Computed values

- tetragonal ZnPtIrZr (I-4m2, No. 119): DFT-r2SCAN cell parameter a 4.152 Å, length of lattice vector c 7.394 Å, density 14.17 g/cm3, mean nearest-neighbour (NN) spacing 2.780 Å, closest atom–atom distance 2.780 Å